Simulation summary

Compound, System, Method, Remark, s-projected atomic spin population (PAW sphere) [electrons], p-orbital spin population in the atom's PAW sphere [electrons], Local d spin magnetization in the PAW sphere [electrons]
amorphous InGaZnO4 with a low mass density of 4.75 g cm⁻³, "In atom (neighbours O at 2.06, 2.07, 2.18, 2.22 and 2.27 Å; nearest metal Ga at 3.07 Å; 5.11 Å from the defect) at an O vacancy (charge +1; the missing O was bonded to 1 In, 2 Ga and 1 Zn; nearest metals Ga at 1.9 Å, Ga at 2.1 Å, In at 2.3 Å, Zn at 2.5 Å and Ga at 2.9 Å)", r2SCAN meta-GGA, a learned potential made the glass; this form is never the stable one in HSE06, 0.005, 0.001, 0.001